Nb6MgPd3 (space group Amm2)
functional: PBEsol
formation energy: -0.20 eV/atom

Hf3Zr3RuBi2 (space group P-62m, No. 189)
functional: AM05
formation energy: -0.40 eV/atom

Mg4Au3In (space group P4/mmm, No. 123)
functional: HSE06
remark: doubtful: it includes the strain energy of another functional's geometry
formation energy: -0.46 eV/atom

La4SnSe3 (space group I4/mmm, No. 139)
functional: AM05
remark: doubtful: it includes the strain energy of another functional's geometry
formation energy: -1.72 eV/atom

TiPt2Se6 (space group C2/m, No. 12)
functional: LDA
remark: doubtful: it includes the strain energy of another functional's geometry
formation energy: -0.55 eV/atom

Y3Sc3C2 (space group C2, No. 5)
functional: SevenNet-l3i5 (machine-learned potential)
formation energy: -0.35 eV/atom

Pb3Cd2S5 (space group I4/mmm, No. 139)
functional: r2SCAN
formation energy: -0.68 eV/atom

TiNbCo4Ag2 (space group P-4m2)
functional: LDA
formation energy: 0.02 eV/atom